Compound	Symmetry	Functional	Remark	Computed band gap [eV]
CrVO4-type VPO4	Cmcm	HSE06	-	3.18
rhombohedral Br6K2LaTl	R3	r²SCAN+rVV10	-	3.90
hexagonal PdSn2Zr6	P-62m	r²SCAN	-	0.00
rhombohedral Ba2HfIrO6	R-3m	HSE06	-	0.87
orthorhombic Fe3IrP2	Pmc21	r²SCAN	-	0.00
rhombohedral CsI6Np	R-3m	HSE06	-	0.00
MnTiCl6	P-31m	HSE06	-	2.54
triclinic O10Si3SrY2	P-1	HSE06	-	6.82
rhombohedral Br6IrLiNa2	R3	HSE06	-	3.42
monoclinic Au3Sn2Sr	C2/m	r²SCAN	-	0.00
triclinic Nd2(C2O4)3·6H2O	P-1	HSE06	4f levels left out	4.92
Ti4MoCu	P4/mmm	r²SCAN	-	0.00